Simulation summary

r²SCAN+rVV10 predicts that gallium bismuthide [P-1, triclinic] has a formation energy per atom of 0.17 eV/atom. r²SCAN predicts that CuZrHfMg [P4mm, tetragonal] has a formation energy per atom of -0.10 eV/atom. r²SCAN+rVV10 predicts that PaRbCs2S4 [P2/m, monoclinic] has a formation energy per atom of -1.69 eV/atom. r²SCAN+rVV10 predicts that Cs3YNp2Se6 [C2/m] has a formation energy per atom of -1.88 eV/atom. r²SCAN+rVV10 gives ScBa3As3 [P2_1/c, monoclinic] a formation energy per atom of -1.43 eV/atom. r²SCAN predicts that ZnAu2Ba [Pnma, orthorhombic] has a formation energy per atom of -0.59 eV/atom. r²SCAN gives Bi2Pd4Ca3As2 [P-3m1, trigonal] a formation energy per atom of -0.78 eV/atom. r²SCAN+rVV10 gives PdCo2Te6 [P-31m, trigonal] a formation energy per atom of -0.24 eV/atom. r²SCAN+U gives CrLuBa2O6 [Fm-3m, cubic] a formation energy per atom of -2.94 eV/atom. r²SCAN predicts that In3Zr4Hf4 [Immm, orthorhombic] has a formation energy per atom of -0.21 eV/atom. r²SCAN+rVV10 gives C14H11Cl2NO [Cc, monoclinic] a formation energy per atom of -0.12 eV/atom. r²SCAN gives NiMoHf2 [P4/mmm, tetragonal] a formation energy per atom of -0.24 eV/atom. r²SCAN predicts that Bi3PtPd4Sr2 [P-4m2, tetragonal] has a formation energy per atom of -0.56 eV/atom. r²SCAN gives Ni3MgGe2 [P6_3/mmc, hexagonal] a formation energy per atom of -0.30 eV/atom. r²SCAN gives Ti5Ir4Zn [P4/mmm] a formation energy per atom of -0.75 eV/atom. r²SCAN+rVV10 predicts that C15H19BBr2Fe [P-1, triclinic] has a formation energy per atom of -0.12 eV/atom. r²SCAN+rVV10 predicts that CdRbCsBr4 [P2_1/m, monoclinic] has a formation energy per atom of -1.61 eV/atom. r²SCAN predicts that Ir3Sc2Si [P6_3/mmc, hexagonal] has a formation energy per atom of -1.06 eV/atom. r²SCAN predicts that Cs2Cu3InF12 [C2/m] has a formation energy per atom of -2.36 eV/atom. r²SCAN+U predicts that PaCrO4 [Pbcn, orthorhombic] has a formation energy per atom of -3.30 eV/atom. r²SCAN+rVV10 predicts that Cs2NaGaCl6 [P-3m1] has a formation energy per atom of -1.98 eV/atom. r²SCAN+rVV10 predicts that CaTlSeI [R3m, rhombohedral] has a formation energy per atom of -1.45 eV/atom. r²SCAN+rVV10 gives Cs4Au2HBr [P2/m] a formation energy per atom of -0.66 eV/atom. r²SCAN predicts that MnCr2GeN [I4/mcm, tetragonal] has a formation energy per atom of -0.32 eV/atom. r²SCAN+rVV10 gives Sn3Sb8 [R-3m, rhombohedral] a formation energy per atom of 0.01 eV/atom. r²SCAN+U predicts that PuNaCl4 [P4/mmm, tetragonal] has a formation energy per atom of -2.31 eV/atom. r²SCAN gives IrRh2Ni [C2/m, monoclinic] a formation energy per atom of 0.01 eV/atom. r²SCAN+rVV10 gives AuBa2Te2F2 [P-4m2, tetragonal] a formation energy per atom of -2.39 eV/atom. r²SCAN gives CeSr3Na2O6 [C2/m, monoclinic] a formation energy per atom of -2.80 eV/atom. r²SCAN+rVV10 gives ZnPdSrBa [R3m, rhombohedral] a formation energy per atom of -0.43 eV/atom. r²SCAN predicts that ScCdLiCl6 [P-31c, trigonal] has a formation energy per atom of -1.98 eV/atom. r²SCAN predicts that RuRbF5 [C2/c, monoclinic] has a formation energy per atom of -2.37 eV/atom.